{"compound": "gaseous GaH2(NHtBu)", "system": "name: (tert-butylamido)dihydridogallium", "method": "binary-encounter-Bethe (BEB) theory on G0W0 levels//ωB97X-D3(BJ)", "remark": "not checked against measurements", "electron collisional ionisation rate coefficient in a Maxwellian plasma with kT_e = 2 eV [m³/s]": 4.3e-16, "electron collisional ionisation rate coefficient in a Maxwellian plasma with kT_e = 3 eV [m³/s]": 3.5e-15, "electron collisional ionisation rate coefficient in a Maxwellian plasma with kT_e = 5 eV [m³/s]": 2.4e-14, "electron collisional ionisation rate coefficient in a Maxwellian plasma with kT_e = 10 eV [m³/s]": 1.2e-13}
{"compound": "amorphous SiO2 with a surface concentration of 1.4 free –OH sites/nm²", "system": "etch step (*O)2SiF2 + HF(g) + NH3(g) → (*O)SiF3 + *OH + NH3(g) (HF breaking the Si-O back bond, with NH3 as the proton's relay; once the site has reacted with 1 HF), central Si with r(Si–F) = 1.58, 1.58 Å and r(Si–O) = 1.59, 1.60 Å before reaction, scissile bond 1.60 Å, A_cell = 1.45 nm²", "method": "r2SCAN+rVV10", "remark": "one patch of a glass that a learned potential made; one site of one small amorphous model; the surface is metastable, as it has a lower form", "computed electronic band gap of the thin slab prior to the step, with surface states included [eV]": 5.88, "computed post-step slab gap (thin slab, incl. surface states, free of gaseous products) [eV]": 5.97}
{"compound": "hydroxylated wurtzite ZnO(0001) with a bridging OH density of 5.6 × 10¹⁴ cm⁻²", "system": "C atom (bonded to 3 H and N; C-N 1.46 Å; one of 4 alike) of intact adsorbed Hf(NMe2)4, adsorbate coverage of 0.92 per nm²", "method": "HSE06 ΔSCF on r2SCAN+rVV10 geometries", "remark": "its lab check passed, but had no case like this; the slab has an unscreened polarization field; the slab's own field lowers the top's lines by roughly 0.2 eV against the substrate's; a bond of the surface opens", "C 1s core-level binding energy (CLBE, from the surface's pre-adsorption vacuum level, aligned to one measured peak) [eV]": 288.55}
{"compound": "stack of two MoSSe monolayers with opposing dipoles (S-Mo-Se/Se-Mo-S) in the AbA BcB arrangement", "system": "biaxially strained by -4%, stacking written from the bottom layer up, anion sites capitalized", "method": "HSE06-D3(BJ) on r2SCAN+rVV10 geometries", "remark": "not checked against measurements", "Δφ (electrostatic potential in vacuum, above minus below) [mV]": -21.4}
{"compound": "Ga-Zn-O in the amorphous phase (Ga:Zn at. ratio 2:1)", "system": "O atom (bonded to 2 Ga and 1 Zn; 3.97 Å from the defect) at interstitial H (charge +1; as a hydroxyl; nearest metals Ga at 2.3 Å, Ga at 2.4 Å, Ga at 2.6 Å, Ga at 3.3 Å and Ga at 3.3 Å)", "method": "r2SCAN", "remark": "not checked against measurements; a learned potential made the glass; without the cell's charged background, about 0.2 eV higher per unit of positive charge; with the core hole its sign may differ", "initial-state O 1s core-level shift (CLS) from the mean O binding energy in the defect-free film [eV]": -0.08, "O 1s binding energy shift without final-state effects, relative to the same atom in the absence of the defect [eV]": 0.49}
{"compound": "hydroxylated Al2O3(0001) of the α phase, with 15.3 bridging OH groups per nm²", "system": "reaction O-H* + Al(acac)3 → O-Al(acac)2* + Hacac (first ligand exchange), simulation box cross-sectional area: 1.37 nm2", "method": "r2SCAN+rVV10", "remark": "this method missed its lab check on barriers; a higher saddle may lie on the way; other bonds change too", "overall barrier Eb (biggest climb from any state to a downstream state, up to and including desorption) [eV]": 1.51}
{"compound": "oxidation of Si(SiH3)2(OH)-H at its Si-H bond by H2O2 with added HF in aqueous solution (cluster model of Si)", "system": "stepwise oxidation mechanism, with 3 additional explicit waters, etchant as a preformed complex at 1 M", "method": "PBE0-D3(BJ)/SMD//B3LYP-D4", "remark": "this method missed its lab check; the change with temperature is unreliable", "log10(k_Eyring/s⁻¹) per bond at 80 °C with 1 mol/L pre-associated etchant": -2.3}
{"compound": "ordered Hf0.5Zr0.5O2", "space_group": "Pc, No. 7", "system": "F–Ga defect pair (F_O–Ga_Hf), polar orthorhombic phase, Hf and Zr in alternate (001) planes, charge +1, spin 1/2, on the O site with 2 Hf and 1 Zr at a mean 2.11 Å, about C1 symmetry, nucleus: Ga with 5 O at 1.89 to 2.05 Å, part of the defect, 2.02 Å from the atom with the most spin", "method": "PBEsol on HSE06 geometries", "remark": "a lower, rearranged state exists", "CQ(⁶⁹Ga) [MHz]": -13.0, "net spin within the atom's Voronoi cell [electrons]": -0.007}
{"compound": "the first transition state in the aqueous cleavage of the Si-N bond of Si(NH2)(OH)2-NH2 (a cluster model of silicon nitride) by HO2⁻ (keeping its O-O bond)", "system": "3 further explicit waters, etchant at 1 mol/L, associative path; at this point: Si-O forms", "method": "B3LYP-D4/C-PCM", "Si(central)–N(leaving) bond length [angstrom]": 1.748, "absolute value of the imaginary frequency [cm-1]": 55, "forming Si–O bond distance [angstrom]": 2.679, "attack angle relative to the bond to the leaving group [degrees]": 77}
{"compound": "intermediate of the gas-phase oxidative addition MoHCp(CO)2 + H2 → MoH3Cp(CO)2", "system": "spin singlet, original and newly formed bonds coexisting", "method": "ωB97X-D3(BJ)", "ΔS with respect to the free reactants at 298 K and 1 bar [J/(mol K)]": -116.1, "q_Hirshfeld (first reactant fragment) [e]": -0.02}
{"compound": "near-interface Al_Hf in an a-HfO2/a-Al2O3 stack", "system": "layer: amorphous HfO2, distance from interface 2: 1.6 Å, bonded atoms: 7 O", "method": "TASK", "remark": "one site in one model; shallow levels aren't counted; includes a wider rearrangement of the stack", "q for E_VBM ≤ EF ≤ E_CBM in a-HfO2 [e]": -1}
{"compound": "Ga-Zn-O in the amorphous phase (Ga:Zn at. ratio 5:1)", "system": "O atom (bonded to 2 Ga and 1 Zn; 3.44 Å from the defect) at an O vacancy holding one H (charge -1; as H on metal; the missing O was bonded to 3 Ga and 1 Zn; nearest metals Ga at 1.6 Å, Ga at 1.7 Å, Ga at 2.3 Å, Zn at 2.6 Å and Ga at 3.4 Å)", "method": "LAK on r2SCAN geometries", "remark": "such values missed their lab check; a learned potential made the glass; metals trap two of the electrons", "C_Q(¹⁷O) [MHz]": 5.35}
{"compound": "near-interface V_O in a ZrO2/SiO2/Si(001) heterostructure", "system": "0.8 Å inside a-SiO2, from interface 3, the second interface of SiO2 with ZrO2, site with 1 Si + 2 Zr neighbours", "method": "HSE06", "remark": "one site in one model; a metastable level; not converged with the cell's size; this method missed its lab check", "charge transition level above the Si VBM for +2 → +1, at the fixed geometry of the initial charge state [eV]": 1.62, "lattice relaxation energy following the vertical +2 → +1 transition [eV]": 1.20, "mass-weighted structural difference between the equilibrium geometries in charge states +2 and +1 [amu^½ Å]": 4.3}
{"compound": "Ta3N5 (amorphous)", "system": "one H2 molecule, min.-energy site, 1 cell, d(center–nearest atom) = 2.31 Å in pristine glass, min. contact d(H···N) = 2.12 Å", "method": "PBE0-D3(BJ) on r2SCAN+rVV10 geometries", "remark": "not checked against measurements; a learned potential made the glass; for the intact gas, which may also react with the glass", "solution energy (relative to the free gas, negative if bound) [eV]": 0.17}
{"compound": "baddeleyite (zirconium oxide)", "system": "Hf–Si defect pair (Hf_Zr–Si_Zr), charge 0, C1 symmetry, local vibrational mode: the highest of 3, mainly a stretch of O-Si", "method": "HSE06 at r2SCAN's lattice", "remark": "its lab check passed, but had no case like this; the structure may be metastable in r2SCAN", "harmonic frequency [cm-1]": 919}
{"compound": "a bilayer of WSiGeN4 (N-Ge-N-W-N-Si-N from the bottom) on WSi2N4 with its upper layer shifted 5/6 of the cell's long diagonal from AbBcBbA AcCbCcA stacking", "system": "sites lettered from the bottom, anions in capitals, strained to a common lattice, AbBcBbA BaAcAaB is at 1/3", "method": "r2SCAN+rVV10", "remark": "not checked against measurements", "energy of this stacking minus that of AbBcBbA BaAcAaB stacking [meV per unit cell]": 63.47, "vertical separation between the closest atomic planes of neighboring layers [angstrom]": 3.214, "Δφ (electrostatic potential in vacuum, above minus below) [mV]": 541.7}
{"compound": "amorphous mixed oxide of indium, gallium and zinc in the atomic proportions 10:1:1", "system": "In atom (neighbours O at 2.02, 2.10, 2.11, 2.12 and 2.33 Å; nearest metal In at 3.09 Å; 4.46 Å from the defect) at an O vacancy (charge +1; the missing O was bonded to 3 In; nearest metals In at 2.2 Å, In at 2.3 Å, In at 2.8 Å, Zn at 3.6 Å and In at 3.7 Å)", "method": "r2SCAN", "remark": "not checked against measurements; a learned potential made the glass; it may ionize in a larger cell; this method's Ga and In couplings were 30 to 70% too small in two measured radicals; the isotropic part lacks core polarization; this form is never the stable one in HSE06", "¹¹⁵In hyperfine tensor average (Axx + Ayy + Azz)/3 [MHz]": 88.1, "principal value of A(¹¹⁵In) with the smallest magnitude [MHz]": 84.2, "second-strongest principal hyperfine coupling to the indium-115 nucleus [MHz]": 84.8, "¹¹⁵In hyperfine interaction along the principal axis of strongest coupling [MHz]": 95.4}
{"compound": "dissociation of adsorbed AlH3(N(CH3)3) into adsorbed AlH3 and adsorbed N(CH3)3 on Mo(110) with 8.0 Cl nm⁻² preadsorbed", "system": "slab area 1.12 × 10⁻¹⁴ cm² per cell", "method": "harmonic transition-state theory on optB88-vdW//rev-vdW-DF2", "remark": "the same calculation in rev-vdW-DF2 missed its lab check on clean surfaces' barriers; the barrier may be too high, as the path starts above the reactants' lowest state; the layer rearranges into a higher form than its reference, and a lower one may exist; only an estimate, as no saddle converged; may be too fast, as any rise to the separated fragments isn't counted", "log10 γ (reaction probability per gas-phase collision with the surface, no blocking by the layer, 300 °C)": -8.5}
{"compound": "orthorhombic nickel monosilicide (NiSi)", "space_group": "Pnma, No. 62", "system": "tungsten atoms randomly occupying nickel lattice sites, defect-to-lattice-site ratio 6.2:100, corresponding to 12% of the nickel positions", "method": "PBEsol", "remark": "a cell changed shape, which a film might not allow", "typical dNN(W–W) [angstrom]": 3.39, "typical dNN(W→Ni) [angstrom]": 2.69, "typical dNN(W→Si) [angstrom]": 2.42, "typical dNN(Ni–Ni) [angstrom]": 2.65, "typical dNN(Ni→Si) [angstrom]": 2.27, "typical dNN(Si–Si) [angstrom]": 2.59}
{"compound": "surface reaction MoOCl4* + SiCl3* ⟶ MoOCl3* + SiCl4* on the Si-terminated Mo5Si3(110) slab", "method": "harmonic transition-state theory on RPBE//rev-vdW-DF2", "remark": "the barrier may be too low, as DFT didn't follow the whole path; a much lower path may exist", "log10 k_fwd (s⁻¹ per site, unit coverages) at 200 °C": -4.8, "log10 k_fwd (s⁻¹ per site, unit coverages) at 300 °C": -1.7, "log10 k_fwd (s⁻¹ per site, unit coverages) at 400 °C": 0.4}
{"compound": "gaseous GeFCl", "system": "name: chlorofluorogermylene", "method": "binary-encounter-Bethe (BEB) theory on G0W0 levels//ωB97X-D3(BJ)", "remark": "this method missed its lab check", "maximum of the total ionization cross section σ_ion(E) for electron collisions [Å²]": 7.68}
{"compound": "4H-silicon carbide", "system": "Mg–C defect pair (Mg_Si–C_i), 4H polytype, charge +1, spin 1/2, on the quasi-cubic site of Si, about Cs symmetry, nucleus: C with 4 Si at 1.88 to 1.89 Å, 4.14 Å from the atom with the most spin", "method": "HSE06", "isotropic ¹³C hyperfine coupling constant [MHz]": 20.1, "b(¹³C) (where A∥ = a + 2b) [MHz]": 3.36, "net spin within the atom's Voronoi cell [electrons]": 0.032, "net s-electron spin within the atom's projector augmented-wave sphere [electrons]": 0.003, "p-projected spin magnetization within the atom's PAW sphere [electrons]": 0.018}
{"compound": "In-Zn-O in the amorphous phase (In:Zn at. ratio 1:3)", "system": "O atom (bonded to 2 In and 2 Zn; 3.14 Å from the defect) at an O vacancy (charge 0; the missing O was bonded to 2 In and 2 Zn; nearest metals Zn at 1.8 Å, In at 2.2 Å, In at 2.2 Å, Zn at 2.4 Å and Zn at 3.1 Å)", "method": "LAK on r2SCAN geometries", "remark": "such values missed their lab check; a learned potential made the glass; it may ionize in a larger cell", "C_Q(¹⁷O) [MHz]": 3.45}
{"compound": "aluminum arsenide (AlAs)", "system": "substitutional vanadium on the Al site, net magnetization 2 μB (q = 0), 3 μB (q = -1)", "method": "HISS", "remark": "such values missed their lab check", "E_rel (q = 0, from the q = -1 geometry) [eV]": 0.24, "HR factor, q = 0, starting at the q = -1 geometry": 12, "effective vibrational quantum ħΩ at charge 0 along the generalized coordinate Q between charge states 0 and -1 [meV]": 19, "E_rel (q = -1, from the q = 0 geometry) [eV]": 0.23, "HR factor, q = -1, starting at the q = 0 geometry": 11, "effective vibrational quantum ħΩ at charge -1 along the generalized coordinate Q between charge states 0 and -1 [meV]": 19}
{"compound": "Ge(111) with a full layer of H, one on each top Ge atom", "system": "etch step (*Ge)SiBr3 + Br(g) → *Ge• + SiBr4(g) (Br• breaking the last Si-Ge back bond, from the Si side), periodic surface cell, 1.25 nm² in area", "method": "rev-vdW-DF2//r2SCAN+rVV10", "remark": "not checked against measurements; its electronic state is in doubt; without the halogen atom's spin-orbit coupling", "reaction energy from the separated reactants to the separated products [eV]": -1.35, "energy of reaction from the isolated reactants to the adsorbed products, without desorption [eV]": -1.66}
{"compound": "gas-phase protolysis Ru(CH3)Cp(CO)2 + HBr → RuCpBr(CO)2 + CH4", "method": "PBE0-D3(BJ)//ωB97X-D3(BJ)", "remark": "the same calculation in ωB97M-V missed its lab check on activation energies", "ΔHTS (298 K, singlet, step 2 of 2, vs. separated reactants) [kJ/mol]": 45.6}
{"compound": "reconstructed amorphous InGaZnO4 with OH, plus 6.9 HF per nm²", "system": "recoil ejection of GaF2 from the surface, center-of-mass impulse on GaF2 along the outward normal, with its Ga atom 1.08 Å below the highest atom and 2 Ga-O bonds to the substrate, cell area 1.16 nm², T = 0 K", "method": "r2SCAN", "remark": "not checked against measurements; a learned potential made the glass", "single-point removal energy of neutral GaF2 with no geometry optimization [eV]": 6.97}
{"compound": "solid Dy(thd)3(bipy)", "system": "molecular crystal, space group P-1, Z = 2 in the primitive cell", "method": "r2SCAN+rVV10//rev-vdW-DF2", "remark": "the same calculation in rev-vdW-DF2 missed its lab check on differences between like compounds", "sublimation energy excluding zero-point and thermal contributions [kJ/mol]": 215.4, "sublimation enthalpy ΔH_sub at 298 K [kJ/mol]": 211.1}
{"compound": "bare W(110)", "system": "C atom (in CH3Al; bonded to 3 H and Al) of the adsorbed product of the step AlMe2* → AlMe* + Me* (earlier: AlMe3 monomer dissociates at its bond to Me), coverage 0.88 per nm²", "method": "RPBE ΔSCF on r2SCAN+rVV10 geometries", "remark": "its lab check passed, but had no case like this; the product may have lower forms; a charge-transfer final state, so the main line may lie higher", "C 1s core-level binding energy relative to EF (calibrated against one experimental peak) [eV]": 283.47}
{"compound": "Fd-3m diamond containing 1.4×10²¹ cm⁻³ of substitutional Bi (0.781% of all C sites)", "system": "regularly spaced neutral dopants, constrained to the pristine r2SCAN cell, no SO coupling", "method": "r2SCAN", "remark": "not checked against measurements; its carriers are neither clearly free nor bound", "Ev(doped) − Ev(undoped) for the lowest sublevel of the split edge [eV]": -0.770, "spectral weight w of the lowest-lying state split from the VB edge [%]": 19, "doping-induced shift of the second-lowest sublevel of the split valence band edge [eV]": 0.203, "SW of the 2nd-lowest VBM sublevel [%]": 77}
{"compound": "Cl/Si0.5Ge0.5(100)-(2×1) at a coverage of one Cl on each dimer atom", "system": "etch step (*Si)SiCl3 + *Ge-Cl → *Si-*Ge + SiCl4(g), where the two that stay were already bonded before the step (SiCl4 leaving, with a neighbour's Cl; once the site has reacted with 2 HCl), site: Si, initial bonds (Å): Cl 2.04, Cl 2.04, Cl 2.04, Si 2.38, bond broken: 2.38 Å, cell area: 1.22 nm²", "method": "HSE06-D3(BJ)//r2SCAN+rVV10 with a ωB97M-V cluster correction", "remark": "not checked against measurements; includes the strain of a crowded layer; may include the relief of strain in an etched pit; one random arrangement of the alloy", "reaction energy, products adsorbed (before desorption) [eV]": 0.56}
{"compound": "Mn_5 on F-terminated TiN(111), F filling every site of the next N layer", "system": "putative global minimum, unreacted with the surface", "method": "RPBE", "remark": "the same calculation in r2SCAN+rVV10 missed its lab check; a larger cell may hold a lower, longer shape; rests on an intact structure that is metastable against reacting with the surface; a cluster changed between flat and heaped in this method; an idealized termination", "per-atom atomisation energy of the adsorbed cluster into gas-phase atoms, leaving the clean slab [eV]": 1.25, "reaction energy for dissociation into adsorbed fragments of 3 and 2 atoms [eV]": 2.89}